In experiments on undoped BeO (P63mc), the band gap is 10.4 eV. GW (G₀W₀@r²SCAN) gives nitrogen incorporated on the oxygen sublattice in beryllia (Pm-3n) (1 out of 24) (remark: doubtful) a computed largest energy gap near the Fermi level of 3.887 eV.

SG4 gives Sc substituting for Hf in HfNbWC3 (P3m1) (1 in 4) (remark: doubtful: the cells may differ in a second way, such as a distortion that only some of them made, so their differences needn't come from the stated change) a substitution energy of 0.14 eV.

r2SCAN meta-GGA predicts that the GaGeV4 (101) surface (P4/mmm) (film 11.7 angstroms in thickness) (remark: doubtful) has a computed E_gap of 0.00 eV.

DFT (PBEsol) predicts that neutral interstitial oxygen in K3NiO2 (P4_2/mnm) (24-site supercell, all Δμ = 0 relative to the elemental phases) has an energy of formation of -2.08 eV.